Calculated properties

formula & space group & system & method & result \\
\hline
AgCdSn & I4mm & - & DFT-HSE06 & density of states within about 0.2 eV of the Fermi level 0.326 states/eV per atom; elastic constant C11 60.92 GPa; elastic constant C12 71.63 GPa; elastic constant C13 45.51 GPa; elastic constant C33 71.09 GPa; elastic constant C44 -13.77 GPa \\
HfZn & P4/mmm & keeping the TiZn lattice & DFT-PBEsol & density of states within about 0.2 eV of the Fermi level 0.712 states/eV per atom; mean Fermi velocity 5.278 10⁵ m/s; Drude plasma energy (mean over directions) 6.684 eV; Drude plasma energy (in the basal plane) 7.399 eV; Drude plasma energy (along c) 4.952 eV; resistivity times mean free path, ρλ (mean over directions) 7.158 10⁻¹⁶ Ω m² \\